DFT results

r2SCAN run on ZnCP2 (R-3m) finished: mass per unit volume = 3.150 g/cc, average nearest-neighbor distance ⟨d_NN⟩ = 1.860 Å, a-axis length = 3.864 Å, lattice parameter c = 17.04 Å, mean first-shell distance at the P site = 1.634 Å
r2SCAN run on TaTi4CN4 (P3m1) finished: mass per unit volume = 7.188 g/cc, average nearest-neighbor distance ⟨d_NN⟩ = 2.159 Å, a-axis length = 2.928 Å, lattice parameter c = 13.70 Å, average distance from the Ti site to its 6 nearest neighbors = 2.174 Å
r2SCAN run on GeSn2 (P3m1) finished: mass per unit volume = 5.505 g/cc, average nearest-neighbor distance ⟨d_NN⟩ = 2.683 Å, a-axis length = 4.447 Å, lattice parameter c = 21.84 Å, average distance from the Sn site to its 4 nearest neighbors = 2.756 Å
HSE06 run on tetragonal tungsten trioxide (P4/nmm), ε_biax = -3.6% in the (100) plane (remark: doubtful: the cell's symmetry or starting geometry may have kept it from a lower structure) finished: mass per unit volume = 7.152 g/cc, average nearest-neighbor distance ⟨d_NN⟩ = 1.886 Å, minimum first-shell distance around W = 1.876 Å, longest W–X distance (X = first-shell neighbor) = 1.918 Å, strain component in the direction normal to (100) = 4.410 %; vs measured: unstrained WO3 (P21/c): density 7.16 g/cm³ (specific gravity)
r2SCAN run on ordered InAs0.75P0.25 (Cm) finished: mass per unit volume = 5.342 g/cc, average nearest-neighbor distance ⟨d_NN⟩ = 2.604 Å, a-axis length = 15.88 Å, unit-cell edge length b = 4.275 Å, lattice parameter c = 7.403 Å, lattice angle β of the conventional cell = 117.8 degrees
r2SCAN run on Sn2Cd2SSe3 (R3m) finished: mass per unit volume = 6.221 g/cc, average nearest-neighbor distance ⟨d_NN⟩ = 2.871 Å, a-axis length = 4.107 Å, lattice parameter c = 40.08 Å, average distance from the Cd site to its 6 nearest neighbors = 2.844 Å
r2SCAN run on NbTiMo2 (Imm2) finished: mass per unit volume = 8.475 g/cc, average nearest-neighbor distance ⟨d_NN⟩ = 2.708 Å, a-axis length = 3.186 Å, unit-cell edge length b = 4.447 Å, lattice parameter c = 9.201 Å, average distance from the Ti site to its 8 nearest neighbors = 2.802 Å
HSE06+D3 run on chlorine (I4/m) (remark: doubtful: two programs disagree under rVV10) finished: mass per unit volume = 1.633 g/cc; vs measured: Cl2 (solid, Cmce): density 2.03 g/cm³ (solid state)
r2SCAN run on Ga5Al3N7As (P3m1) finished: mass per unit volume = 5.137 g/cc, average nearest-neighbor distance ⟨d_NN⟩ = 1.953 Å, a-axis length = 3.220 Å, lattice parameter c = 21.68 Å, average distance from the As site to its 4 nearest neighbors = 2.377 Å
r2SCAN run on B19 nitinol (Pmma) finished: mass per unit volume = 6.614 g/cc, average nearest-neighbor distance ⟨d_NN⟩ = 2.522 Å, a-axis length = 4.088 Å, unit-cell edge length b = 2.852 Å, lattice parameter c = 4.589 Å, average distance from the Ni site to its 12 nearest neighbors = 2.657 Å; vs measured: TiNi (phase not stated): density 6.45 g/cm³ (near-equiatomic alloy)
r2SCAN run on FeMg2 (Cmcm) finished: mass per unit volume = 3.279 g/cc, average nearest-neighbor distance ⟨d_NN⟩ = 2.757 Å, a-axis length = 2.872 Å, unit-cell edge length b = 15.97 Å, lattice parameter c = 4.615 Å, average distance from the Mg site to its 12 nearest neighbors = 2.983 Å
HSE06 run on Be2Zn2STe3 (Pmm2) finished: mass per unit volume = 5.032 g/cc, average nearest-neighbor distance ⟨d_NN⟩ = 2.432 Å, a-axis length = 4.015 Å, unit-cell edge length b = 4.043 Å, lattice parameter c = 11.46 Å, average distance from the Zn site to its 4 nearest neighbors = 2.555 Å